First-principles data

In2GaAlSbAs3 (Pmm2), +1% uniaxial strain along [010]
functional: GW (G₀W₀@PBE)
calculated lowest direct bandgap: 0.680 eV

Ga2AlSb3 (P3m1, no. 156), ordering with P3m1 symmetry, 33% of pairs unlike
functional: r2SCANh
calculated lowest direct bandgap: 0.750 eV